DFT results

Ga2Al3As3Sb2 (I-4m2), (100) surface, 4.2 Å film by HSE06 -> calculated band gap 1.81 eV
V2Sr2O7, (110) slab, slab thickness of about 12 Å, indexed in the ordered cell, O atoms nearest the surface replaced with S by HSE06 -> ionization potential 7.14 eV
HfSHBr (R3m, #160), atomically thin sheet, layer count 2 by r2SCAN+D3(BJ) -> hole mass (harmonic mean over directions) 0.601 m_e
AuSbS2(100) (P-1, #2), 10.7 Å thin film by LDA -> electron affinity 4.59 eV
Bi2Mg4N(100) (I4/mmm, #139), 6.5 Å thin film by r2SCAN -> mean distance to the nearest neighbour 2.403 Å, distance between the film's outermost nuclei 4.821 Å, shortest distance between two atoms 2.131 Å
Co3Ni (P-6m2), Fe substituting for Co (next to 9 Co and 3 Ni), 16.7% Fe by r2SCAN -> density of states within about 0.4 eV of the Fermi level 0.748 states/eV per atom, spin polarisation near the Fermi level -65.78 %, net spin moment of the cell 12.61 μB, largest spin moment on one atom 2.700 μB
CoY3(001) (Pnma, #62), 12.3 Å thin film by BEEF-vdW -> density of states within about 0.2 eV of the Fermi level 1.381 states/eV per atom
ordered AlP0.5As0.5 (P-6m2, #187) by PBEsol -> density of states within about 0.4 eV of the Fermi level 0.202 states/eV per atom
ordered CsCu3STe0.5Se0.5 (Cm, #8) by PET-OMAD-S (machine-learned potential) -> shear modulus (Hill average) 9.03 GPa, Young's modulus (Hill average) 23.20 GPa, highest zone-centre vibration of the computed cell 404.5 cm⁻¹, energy of mixing from CsCu3SSe and CsCu3STe in the P3m1 structure 2.592 meV/atom, Poisson's ratio (Hill average) 0.284, longitudinal speed of sound in a polycrystal 2.591 km/s
VHf6As2 (P31m, #157), Nb substitutional on Hf (Nb(Hf)) (12-fold site), substitution level 1/18 by r2SCAN -> density of states within about 0.4 eV of the Fermi level 0.689 states/eV per atom
ordered Hf0.5Zr1.5N(010) (Amm2, #38), 11.4 Å thin film by r2SCAN -> work function 3.32 eV
NiFe4CuO8 (C2/m, #12) by r2SCAN (remark: doubtful) -> largest spin moment on one atom 4.096 μB